Simulation summary

With r²SCAN+rVV10, we obtain for the (110) facet of Rb6Cr2Se7 (rubidium chromium selenide) in C2, #5 an E_surf of 0.26 J/m².
Calculations on the (1-11) facet of MgV3O6 (magnesium vanadium oxide) in P1, #1 with r²SCAN+U+rVV10 yield an E_surf of 1.23 J/m².
Calculations on the (100) facet of Rh-Zr-Sn compound Rh2ZrSn in I4/mmm, #139 with r2SCAN yield an E_surf of 1.70 J/m².
With r²SCAN+rVV10, we obtain for the (0001) facet of NiAlTe2 (nickel aluminum telluride) in P-3m1, #164 (no spin) an E_surf of 0.13 J/m².
With r²SCAN+rVV10, we obtain for the (111) facet of RbTl2BiSe3 (rubidium thallium bismuth selenide) in P213, #198 an E_surf of 0.37 J/m².
With r2SCAN, we obtain for the (001) facet of BaIr2Ga4Ge (barium iridium gallium germanide) in I4/mcm, #140 an E_surf of 0.21 J/m².
With r2SCAN, we obtain for the (131) facet of La-Pt-Hg compound LaPt4Hg in Cmmm, #65 an E_surf of 1.27 J/m².
Calculations on the (0001) facet of ZnCa2Ba6Se3O18 in P-3m1, #164 with r2SCAN yield an E_surf of 0.85 J/m².